First-principles data

compound, symmetry, method, interband ε2 (3 eV), interband ε2 (5 eV)
ZrIrB4, Pbam, r2SCAN, 13, 9.5